DFT results

PBEsol gives N replacing O (NO) in double perovskite MoZnBa2O6 (sublattice concentration 1/24) a highest spin moment of any atom of 0.242 Bohr magnetons.
r2SCAN predicts that the (11-20) surface of Cu2InScO4 (P-3m1) (8.1 Å film) has a surface energy γ of 1.1 J m⁻².
rSCAN gives the (001) surface plane of rock-salt NaF (film 7.0 angstroms in thickness) (remark: doubtful: it includes the strain energy of another functional's geometry) a surface energy γ of 0.4 J m⁻².
LDA gives the (010) surface plane of B3AlP2As2 (Cm, monoclinic) (film 6.8 angstroms in thickness) (remark: doubtful: it includes the strain energy of another functional's geometry) a surface energy γ of 1.2 J m⁻².
PBE gives TiSiGe (Fdd2, orthorhombic) a near-Fermi-level density of states (DOS, window half-width ≈ 0.2 eV) of 0.359 states/eV per atom.
r2SCAN predicts that Mn replacing Ni (MnNi) in Ni2Co2Ru (R-3m, rhombohedral) (dopant: Mn, 25%) has a near-Fermi-level density of states (DOS, window half-width ≈ 0.4 eV) of 1.066 states/eV per atom, a spin polarisation near the Fermi level of -38.19 %, a total magnetization of the cell of 12.22 Bohr magnetons and a highest spin moment of any atom of 2.980 Bohr magnetons.
PET-MAD-S 1.6+D3(BJ) (machine-learned potential) gives a neutral Ga vacancy defect (VGa) in a sheet of GaInSeTe (pure-element reservoirs, 36-atom supercell) a formation energy E_f of 1.3 eV.
PBEsol gives a neutral P vacancy defect (VP) (site 2 of 2) in Ti3Ag2TeP6O24 (R3, rhombohedral) (periodic cell with 36 atoms) an average nearest-neighbor outward relaxation at the defect site of 0.369 Å and a maximum change in position of a host atom of 0.868 Å.
WC predicts that the (100) surface plane of TiO2-II (Pbcn, orthorhombic) (film 11.3 angstroms in thickness) (remark: doubtful: it includes the strain energy of another functional's geometry) has a surface energy γ of 1.3 J m⁻². In experiments on TiO2 (rutile, P42/mnm), the mean surface energy is 2.2 J/m² (anhydrous surface).
MACE-MPA-0 (machine-learned potential) gives Rb4IrCuC4 (P-3m1) a cell volume per atom of 26 Å3/atom.
PBE+D3(BJ) predicts that a sheet of BiSbS3 (Cm) (3 layers) (remark: doubtful) has a CBM depth below vacuum of 5.5 eV.
PBE gives the (11-20) surface of Al5PAs4 (R3m) (6.0 Å film) a surface energy γ of 0.8 J m⁻².